Computed values

Mn substituting for Al at the Σ5 (210)[001] symmetric tilt grain boundary in CsCl-type RuAl, 2.51 solute atoms per nm² by LDA + Landauer transport (remark: the same calculation in r2SCAN missed its lab check on pure metals' clean boundaries; what a magnetic solute adds depends strongly on the functional; may not be converged) -> AR_↑ 3.78 fΩ m², spin-resolved specific resistance (spin down) 3.78 fΩ m²
Σ5 (001) coincidence-site-lattice twist boundary decorated with manganese in body-centred cubic molybdenum, substitutional (Mo replaced), solute loading 1.01 atoms per nm² by LDA + Landauer transport (remark: the same calculation in r2SCAN missed its lab check on pure metals' clean boundaries; what a magnetic solute adds depends strongly on the functional; the functionals differ on the solute's moment; may not be converged; its magnetic state is unsure) -> AR_↑ 2.12 fΩ m², spin-resolved specific resistance (spin down) 2.12 fΩ m²
Mo at the Σ5 (210)[001] symmetric tilt grain boundary in fcc Cu, substituting for Cu, 1.17 solute atoms per nm² by LDA + Landauer transport (remark: the same calculation in r2SCAN missed its lab check on pure metals' clean boundaries; what a magnetic solute adds depends strongly on the functional; the functionals differ on the solute's moment; may not be converged; its magnetic state is unsure) -> AR_↑ 0.940 fΩ m², spin-resolved specific resistance (spin down) 0.940 fΩ m²